Simulation summary

## monoclinic sodium yttrium scandium telluride (Na3YSc2Te6) [C2/m, #12]
r2SCAN+rVV10 results
conduction-band effective mass: 0.62 m_0